| crystal | symmetry | functional | magnetic moment per atom [μB/atom] |
|---|---|---|---|
| Zr2I3Br | Pmn21 | r2SCAN+rVV10 | 0.0 |